## Sc-doped zinc-blende AlN (25% of cations replaced), stress-free, one quasi-random Al36Sc12N48 cell
r2SCAN+rVV10 results
remark: not checked against measurements
relative energy (wurtzite phase = 0): 99.8 meV per formula unit

## interstitial oxygen in low-density amorphous InGaZnO4 (5.24 g/cm³), at a site where it rests at charge 0 as a peroxide ion, with O bonded to Ga at 1.86 Å, In at 2.18 Å, and O bonded to Zn at 2.02 Å, In at 2.18 Å, Fermi level at the conduction band minimum, against ½O2
HSE06 hybrid DFT results
remark: a learned potential made the glass; not checked against measurements, and a related check on crystals missed; one site in one model
E_f (q = 0): 0.83 eV
E_f (q = -2): -0.94 eV

## Al (space group Fm-3m), free-standing (111) nanofilm (thickness 0.92 nm), 4 atomic layers
PBEsol on rescaled r2SCAN geometries results
remark: not checked against measurements
per-atom excess energy E_exc vs. bulk (0 K): 0.217 eV/atom
excess energy per unit nominal surface area at 0 K: 1.00 J/m2

## the gas-phase reaction Al(CH3)3 + Si(OOH)(OSiH3)3 → Al(OOSi(OSiH3)3)(CH3)2 + CH4, second reactant: a molecular model of a hydroperoxide; surface modeled: silica
ωB97X-D3(BJ) results
reacting Al-C bond length in reactant 1: 1.96 Å
Al–C Mayer bond order in the first reactant (reacting bond): 1.05
q(Al) (Hirshfeld, reactant 1): 0.59 e
d(H–O) of the reacting bond in the second reactant: 0.97 Å
MBO of the reacting H–O bond in reactant 2: 0.96

## amorphous Si2N2O with 1.7 NH2, 3.4 OH and 3.4 NH per nm², reaction N-H* + SiHCl3 → N-SiHCl2* + HCl, 1.18 nm² cell
HSE06-D3(BJ)//r2SCAN+rVV10 results
remark: r2SCAN+rVV10 missed its lab check on barriers; its edge-sharing tetrahedra may be unusually reactive; one patch of a glass that a learned potential made; the slab has a lower form
saddle-point energy relative to the isolated reactants: -0.10 eV

## OH-covered a-HfO2 with 6.7 OH nm⁻², reaction O-H* + O-Hf(NEtMe)3* → (O)2Hf(NEtMe)2* + HNEtMe (later ligand exchange; following O-H* + Hf(NEtMe)4 → O-Hf(NEtMe)3* + HNEtMe; the grafted Hf is bonded to two O and one OH of the surface), 1.19 nm² cell
RPBE//r2SCAN+rVV10 results
remark: r2SCAN+rVV10 missed its lab check on barriers; one patch of a glass that a learned potential made; other bonds change too
overall barrier height, largest energy difference between any state and a later, higher one, counting desorption: 0.03 eV

## polar orthorhombic (Pca21) HfO2 with Sn on 3.12% of the cation sites and uncompensated vacancies on 3.12% of the O sites, stress-free, one quasi-random Hf31SnO62 cell
DFT-LDA results
remark: not checked against measurements
mean static dielectric constant at fixed strain: 21.8
⟨ε∞⟩: 5.50
static dielectric constant along the long a axis at fixed strain: 19.7
static dielectric constant along b at fixed strain: 23.2
low-frequency dielectric constant along [001], the polar axis, at constant strain: 22.6

## native oxide of molybdenum, modeled as amorphous MoO3 with 4.1 OH per nm², tetrakis(dimethylamido)hafnium adsorbed on a full inhibitor layer of aniline (bound by aniline + OH* → C6H6N* + H2O; 2.7 per nm²), less one molecule per cell,, 1.46 nm² cell
transition-state theory on optB88-vdW//r2SCAN+rVV10 results
remark: not checked against measurements; one patch of a glass that a learned potential made; with estimated vibrations
Arrhenius Ea for molecular desorption at 250 °C: 1.81 eV
log10 of the first-order rate constant for molecular desorption in s⁻¹ at 150 °C: -1.2
log10 of the first-order rate constant for molecular desorption in s⁻¹ at 250 °C: 2.9
log10 of the first-order rate constant for molecular desorption in s⁻¹ at 350 °C: 5.7